Calculated properties

formula  symmetry  functional  result
Sc-Co-Zn compound ScCo2Zn10  Cmcm, #63  r²SCAN  ⟨q_Bader⟩(Sc) 1.57 e; ⟨q_Bader⟩(Co) -0.37 e; ⟨q_Bader⟩(Zn) -0.08 e
RbPbCo2Cl8 (rubidium lead cobalt chloride)  R-3, #148  r²SCAN+U+rVV10  Fermi-level density of states g(EF) in the presence of SOC 0.41 per eV per atom
ZrVAs (zirconium vanadium arsenide)  I4/mmm, #139  r²SCAN  N(EF) 0.52 per eV per atom
La-Ni-In compound La3NiIn11  P4/mmm, #123  r²SCAN  heat of formation -0.51 eV/atom
BaSrCa2Rh  P4/mmm  r²SCAN  interstitial electron count per f.u. 0.15
Sc4SnSiC2  P-6m2, #187  r²SCAN  bandgap calculated with spin–orbit coupling (SOC) 0.00 eV
Pd6Cu3In  P21/m  r²SCAN  resistivity × MFP, worst axis 23.5 ×10⁻¹⁶ Ω m²
Mg2CrWO6 (magnesium chromium tungsten oxide)  P21/c, #14  r²SCAN+U  Curie temperature TC 102 K; mean-field ordering temperature 149 K; Weiss temperature 92 K; width of the magnon spectrum 101 meV; quadratic spin-wave dispersion coefficient 88 meV Å²; exchange stiffness 1.4 pJ/m
Hf-Fe-Rh compound Hf3FeRh2  P4/mmm, #123  r²SCAN  magnetic moment 0.19 μB/atom
Sc-Pt-Ag-Au compound Sc4PtAgAu2  R-3m, #166  r²SCAN  reflectance at a wavelength of 450 nm 27 %; reflectance at a wavelength of 550 nm 39 %; reflectance at a wavelength of 633 nm 53 %; reflectance at a wavelength of 650 nm 55 %
C9H11FN6O2  P-1  r²SCAN+rVV10  2p orbital population per N atom (occupied states) 3.8; occupied N 2p band centre relative to the VBM -5.12 eV; 2p orbital population per F atom (occupied states) 5.2; occupied F 2p band centre relative to the VBM -6.44 eV
Sr-Ir compound SrIr  P63/mmc, #194  r²SCAN+rVV10  interband ε2 averaged over 800–2500 nm 16